At the r2SCAN+rVV10 on rescaled PBEsol geometries level, the open step along [11-2] on the (111) surface of NiSi2 (fluorite structure, unreconstructed, terrace ending in a whole Si-Ni-Si layer, one layer high, from the vicinal (021) surface with terraces 3.8 Å wide, lowest-energy edge termination in PBEsol at midway chemical potentials, whose least coordinated atom is Si with 6 neighbours, with 1 more Si atom per period than the crystal and its terraces would have) (remark: this method missed its lab check) shows a formation energy per step period at the center of the chemical potential range bounded by the pure elements of 1264 meV, a step line energy at the midpoint of the chemical potential range bounded by the pure elements of 192.0 meV/Å, a ledge energy per edge period in equilibrium with a pure nickel reservoir of 1536 meV and a ledge energy per edge period in equilibrium with a pure silicon reservoir of 993 meV. According to LDA on rescaled PBEsol geometries, the densely packed B-step with triangular microfacets on the N termination of the (111) surface of titanium nitride (TiN) (Fm-3m) (single-height unreconstructed steps separated by 11.2 Å terraces on (553), edge termination ranked second in stability by PBEsol at the centre of the chemical potential window, lowest coordination number 2 on N, surplus of 0.33 N atoms per period with respect to bulk and terraces) (remark: the same calculation in r2SCAN+rVV10 missed its lab check; may include a rearrangement that the flat terrace's cell can't make; the unreconstructed terrace may be unstable against steps) has a formation energy per step period at the center of the chemical potential range bounded by the pure elements of 2365 meV, a step line energy at the midpoint of the chemical potential range bounded by the pure elements of 799.9 meV/Å, a ledge energy per edge period in equilibrium with a pure titanium reservoir of 3091 meV and a ledge energy per edge period in equilibrium with a pure nitrogen reservoir of 1639 meV.